First-principles data

1. Pbcn HfO2 (100) slab in vacuum (6 cation layers), top and bottom surfaces each with 1 H2O added per 30 Å², Miller indices of the 4.9 × 5.7 × 5.2 Å cell: r²SCAN+rVV10 (remark: not checked against measurements) spacing between cation layers 1 and 2 (counted from the surface, mean of both faces) 2.455 Å, spacing between cation layers 2 and 3 (counted from the surface, mean of both faces) 2.449 Å, spacing between cation layers 3 and 4 (counted from the surface, mean of both faces) 2.446 Å
2. free-standing (011) slab of polar orthorhombic (Pca21) ZrO2 with 8 cation layers, polar c axis, 1 O replaced by N on the positive surface and as many H⁺ adsorbed on the negative surface per 38 Å² cell: r²SCAN+rVV10 (remark: not checked against measurements) spacing between cation layers 1 and 2 (counted from the polarization's positive face) 1.283 Å, spacing between cation layers 2 and 3 (counted from the polarization's positive face) 2.022 Å, spacing between cation layers 3 and 4 (counted from the polarization's positive face) 1.726 Å, spacing between cation layers 4 and 5 (counted from the polarization's positive face) 1.845 Å, spacing between cation layers 5 and 6 (counted from the polarization's positive face) 1.749 Å, spacing between cation layers 6 and 7 (counted from the polarization's positive face) 1.880 Å
3. free-standing (111) slab of polar orthorhombic (Pca21) Hf0.5Zr0.5O2 with 5 cation layers, spontaneous polarization along c, Hf/Zr/Hf/Zr plane sequence, top and bottom surfaces each with 3 H2O added per 45 Å²: r²SCAN+rVV10 (remark: not checked against measurements) spacing between cation layers 1 and 2 (counted from the polarization's positive face) 2.984 Å, spacing between cation layers 2 and 3 (counted from the polarization's positive face) 2.968 Å, spacing between cation layers 3 and 4 (counted from the polarization's positive face) 2.964 Å, spacing between cation layers 4 and 5 (counted from the polarization's positive face) 2.956 Å